Relaxed structures from a DFT study of these cases:
- interstitial F in Al3Ti (I4/mmm)
- off-center F on Ti's site in Al3Ti (I4/mmm)
- off-center F on Al's site in Al3Ti (I4/mmm)

They can include metastable forms and reference structures, such as a clean host or a free molecule. Learned potentials proposed many of the starting structures, and made any amorphous part.

A periodic cell (Al191FTi64), relaxed in r2SCAN:
256
Lattice="0 0 17.1116 0 15.3065 8.5558 -15.3065 0 8.5558" pbc="T T T"
Al -1.913 0.056 2.242
Al -7.653 0.002 4.28
Al -3.829 0.009 4.3
Ti -5.743 1.92 4.285
Ti -1.913 1.931 4.299
Al -3.832 3.836 4.288
Ti -1.913 5.743 4.28
Al -9.569 -0.001 6.417
Al -5.742 0.002 6.421
Al -1.913 0.002 6.424
Al -7.656 1.914 6.419
Al -3.83 1.916 6.425
Al -5.742 3.83 6.421
Al -1.913 3.83 6.422
Al -3.827 5.745 6.419
Al 0 5.745 6.419
Al -1.913 7.657 6.415
Al -1.913 9.603 8.548
Ti -7.656 0 8.556
Al -9.574 1.909 8.557
Al -5.741 1.914 8.559
Al -1.913 1.914 8.557
Ti -11.485 3.824 8.557
Ti -7.655 3.825 8.557
Ti -3.826 3.829 8.559
Ti 0 3.829 8.559
Al -9.569 5.736 8.556
Al -5.739 5.742 8.557
Al -1.913 5.746 8.557
Ti -7.658 7.647 8.556
Ti -3.822 7.669 8.555
Ti -0.005 7.669 8.555
Al -5.753 9.555 8.557
Al -13.399 0.001 10.702
Al -9.57 0 10.695
Al -5.743 0 10.691
Al -15.301 1.929 10.708
Al -11.485 1.912 10.695
Al -7.655 1.912 10.694
Al -3.826 1.913 10.696
Al -0.001 1.913 10.696
Al -13.39 3.831 10.699
Al -9.567 3.823 10.695
Al -5.738 3.826 10.696
Al -1.913 3.83 10.694
Al -11.477 5.74 10.694
Al -7.652 5.737 10.695
Al -3.826 5.742 10.695
Al -0.001 5.742 10.695
Al -9.563 7.651 10.693
Al -5.74 7.652 10.695
Al -1.913 7.658 10.694
Al -7.652 9.566 10.695
Al -3.829 9.566 10.692
Al -5.742 11.479 10.695
Al -1.913 11.484 10.672
Al -3.823 13.397 10.71
Al -0.004 13.397 10.71
Al -11.48 0.002 12.836
Al -7.656 0.003 12.832
Ti -13.39 1.92 12.84
Ti -9.566 1.913 12.835
Ti -5.732 1.909 12.84
Ti -1.913 1.919 12.822
Al -15.301 3.836 12.844
Al -11.477 3.828 12.836
Al -7.65 3.823 12.835
Al -3.825 3.827 12.835
Al -0.002 3.827 12.835
Ti -13.39 5.743 12.835
Ti -9.562 5.737 12.834
Ti -5.739 5.739 12.834
Ti -1.913 5.741 12.835
Al -11.472 7.649 12.831
Al -7.651 7.65 12.835
Al -15.305 7.654 12.835
Al -3.826 7.654 12.831
Al 0 7.654 12.831
Ti -13.382 9.558 12.827
Ti -9.561 9.565 12.832
Ti -5.742 9.566 12.834
Ti -1.913 9.569 12.829
Al -11.47 11.473 12.829
Al -7.651 11.482 12.831
Al -3.825 11.481 12.822
Al -0.002 11.481 12.822
Ti -5.737 13.396 12.833
Ti -1.913 13.396 12.834
Al -15.304 0.009 12.856
Al -13.391 0.002 14.977
Al -9.564 -0.001 14.973
Al -5.725 0.005 14.972
Al -15.303 1.916 14.98
Al -11.477 1.914 14.975
Al -7.647 1.909 14.975
Al -3.794 1.893 14.995
Al -0.032 1.893 14.995
Al -13.391 3.83 14.977
Al -9.563 3.824 14.975
Al -5.731 3.819 14.975
Al -1.913 3.837 14.973
Al -11.477 5.739 14.974
Al -7.648 5.735 14.973
Al -3.828 5.745 14.974
Al 0.001 5.745 14.974
Al -9.56 7.648 14.973
Al -13.39 7.653 14.972
Al -5.741 7.655 14.971
Al -1.913 7.656 14.97
Al -15.302 9.565 14.966
Al -11.467 9.556 14.97
Al -7.655 9.569 14.972
Al -3.828 9.568 14.97
Al 0.002 9.568 14.97
Al -13.363 11.45 14.962
Al -9.568 11.483 14.971
Al -5.74 11.48 14.97
Al -1.913 11.479 14.967
Al -11.487 13.397 14.971
Al -7.654 13.394 14.972
Al -3.826 13.393 14.972
Al 0 13.393 14.972
Ti -11.478 0 17.112
Al -13.392 1.914 17.115
Al -9.559 1.909 17.112
Al -5.729 1.912 17.111
Al -1.913 1.98 17.144
Ti -11.478 3.825 17.113
Ti -7.648 3.824 17.112
Ti -3.834 3.841 17.117
Al -13.394 5.742 17.113
Al -9.564 5.736 17.112
Al -5.743 5.744 17.112
Al -1.913 5.749 17.114
Ti -11.475 7.647 17.111
Ti -7.656 7.654 17.111
Ti -3.829 7.656 17.111
Al -13.38 9.555 17.113
Al -9.57 9.568 17.111
Al -5.743 9.568 17.108
Al -1.913 9.566 17.107
Ti -15.288 11.468 17.106
Ti -11.495 11.487 17.11
Ti -7.659 11.481 17.109
Ti -3.826 11.479 17.108
Ti -0.001 11.479 17.108
Al -13.439 13.398 17.107
Al -9.575 13.396 17.11
Al -5.743 13.392 17.108
Al -1.913 13.393 17.112
Ti -11.499 15.301 17.112
Ti -3.827 15.305 17.113
Ti 0.001 15.305 17.113
Al -13.39 0 19.247
Al -9.57 7.651 19.249
Al -5.745 7.655 19.25
Al -15.304 9.566 19.248
Al -7.661 9.566 19.247
Al -3.829 9.563 19.245
Al -9.573 11.482 19.248
Al -5.746 11.475 19.244
Al -1.913 11.477 19.249
Al -7.657 13.392 19.248
Al -3.831 13.39 19.247
Al -1.913 15.302 19.248
Al -9.563 0 19.251
Al -5.734 0.001 19.258
Al -11.478 1.912 19.25
Al -7.648 1.912 19.251
Al -3.832 1.929 19.264
Al -13.395 3.826 19.252
Al -9.566 3.823 19.251
Al -5.743 3.831 19.255
Al -1.913 3.842 19.26
Al -11.481 5.737 19.251
Al -7.656 5.74 19.25
Al -3.83 5.746 19.253
Al -13.393 7.652 19.251
Al -1.913 7.656 19.252
Al -11.481 9.566 19.25
Al -13.391 11.479 19.251
Al -11.486 13.397 19.25
Al -11.477 0.003 21.388
Ti -13.401 1.909 21.395
Ti -9.567 1.913 21.39
Al -11.484 3.823 21.39
Al -7.656 3.828 21.392
Ti -13.394 5.739 21.39
Ti -9.571 5.737 21.39
Ti -5.743 5.743 21.391
Al -11.482 7.65 21.391
Al -7.661 7.649 21.387
Al -3.828 7.654 21.39
Ti -13.391 9.566 21.39
Ti -9.572 9.565 21.388
Ti -5.751 9.558 21.383
Ti -1.913 9.568 21.388
Al -11.482 11.482 21.387
Al -7.663 11.473 21.384
Al -3.838 11.467 21.367
Ti -13.396 13.396 21.389
Ti -9.567 13.395 21.388
Ti -5.759 13.385 21.372
Ti -1.913 13.385 21.406
Al -3.835 15.297 21.377
Al -3.91 13.331 23.445
Al -1.913 15.257 23.443
Al -13.408 0.005 23.528
Al -11.486 1.909 23.53
Al -13.402 3.819 23.531
Al -9.57 3.824 23.53
Al -11.485 5.735 23.529
Al -7.656 5.739 23.53
Al -9.573 7.648 23.529
Al -13.392 7.655 23.527
Al -5.743 7.653 23.528
Al -11.478 9.569 23.528
Al -7.666 9.556 23.525
Al -3.831 9.565 23.522
Al -5.771 11.45 23.518
Al -13.393 11.48 23.526
Al -9.565 11.483 23.527
Al -1.913 11.487 23.528
Al -11.479 13.394 23.527
Al -7.646 13.397 23.527
F -1.913 14.299 25.156
Al -13.404 1.912 25.667
Ti -15.299 3.841 25.673
Al -13.39 5.744 25.668
Ti -15.304 7.656 25.667
Ti -11.477 7.654 25.667
Al -13.39 9.568 25.664
Al -9.563 9.568 25.667
Ti -11.474 11.481 25.665
Ti -7.638 11.487 25.666
Ti -3.845 11.468 25.662
Al -13.39 13.392 25.664
Al -9.558 13.396 25.666
Al -5.694 13.398 25.663
Ti -7.634 15.301 25.667
Ti -3.755 15.287 25.685
Ti -0.071 15.287 25.685
Al -15.303 5.746 27.809
Al -13.388 7.655 27.806
Al -15.304 9.563 27.801
Al -11.472 9.566 27.803
Al -13.387 11.475 27.799
Al -9.56 11.482 27.804
Al -15.302 13.39 27.803
Al -11.476 13.392 27.804
Al -7.647 13.397 27.806
Al -15.295 11.467 29.923
Ti -13.374 13.385 29.928
Ti -9.566 13.395 29.944
Al -15.298 15.297 29.933
Al -15.223 13.331 32.001
